Simulation summary

r2SCAN predicts that CsCuTe (P63/mmc) has a lowest zone-center optical phonon frequency (negative if imaginary) of 44.33 cm⁻¹, a mean phonon thermal conductivity κph at a temperature of 300 K of 2.019 W/m-K, a phonon thermal conductivity perpendicular to the c-axis at room temperature of 2.378 W/m-K, a phonon thermal conductivity along the c-axis at room temperature of 1.301 W/m-K and an isotropic average of the lattice thermal conductivity tensor at room temperature in the absence of isotopic disorder of 2.030 W/m-K.